Measurements on In0.4Ga0.6P (alloy, F-43m) find an optical gap of 1.85 eV (continuous film 3-3.5 nm thick on GaP(111), made by In ion implantation and annealing, optical absorption edge extrapolation). At the PBE0 level, lead incorporated on the gallium sublattice (site 3 of 3) in ordered In0.4Ga0.6P [Cm, monoclinic] (11.1% Pb) shows a calculated widest DOS gap near the Fermi level EF of 0.861 eV, a calculated energy of the lowest unoccupied state relative to the highest occupied state of 0.751 eV, a net spin magnetic moment per cell of 1 μB and a highest spin moment of any atom of 0.079 μB.
According to GGA-PBE, a neutral sulfur-on-tellurium antisite defect in a sheet of STe2Y2 (35-atom cell) has an ionisation energy of 5.78 eV.
According to PBEsol+D3(BJ), Ag6SbAsO8 [P23] (remark: doubtful: it includes the strain energy of another functional's geometry) has a mixing energy relative to Ag3AsO4 and Ag3SbO4 in the P-43n structure of 4.634 meV atom⁻¹.
At the GGA-PBE level, a sheet of WMoS4 [C2/m] (1 layer) shows a conduction band minimum below the vacuum level of 4.02 eV.
According to GGA-PBEsol, the (11-20) surface plane of wurtzite cuprous chloride (3.7 Å film) has an ionisation energy of 4.88 eV.
At the PBE0@PBE level, the (11-20) surface plane of ordered Mg0.5Cd0.5S [P3m1, trigonal] (4.1 Å film) shows a calculated direct band gap of 4.643 eV.
According to GGA-PBEsol, a neutral N vacancy (next to 2 Ga and 4 Sc) in Sc4GaAl3N8 [Pm] (32-atom cell, from the pure elements) has a ΔEf of 3.42 eV.
According to r2SCAN+rVV10, a neutral sulfur-on-molybdenum antisite defect (site 4 of 4) in ordered MoS0.25Se0.25Te1.5 [P3m1, trigonal] (36-atom cell, from the pure elements) has a ΔEf of 4.51 eV.
At the GGA-PBEsol level, the (010) surface plane of Si2WZr [Pmc2_1, orthorhombic] (10.0 Å film) shows an E_surf of 2.18 J/m^2.
According to r²SCAN, the (010) surface plane of GeN4Si2 [P2_1/m, monoclinic] (7.4 Å film) (remark: doubtful: it includes the strain energy of another functional's geometry) has an E_surf of 2.73 J/m^2.
At the GGA-PBE level, AsIn4NP2 [R3m, rhombohedral] (remark: without LO-TO splitting) shows a maximum zone-center phonon frequency (no LO-TO splitting) of 473 cm^-1.
According to GGA-PBE, Bi substituting for Ta (site 2 of 2) in Ta2NbWC4 [P3m1] (1 in 8) has a density of states within about 0.4 eV of the Fermi energy of 0.270 states/eV per atom.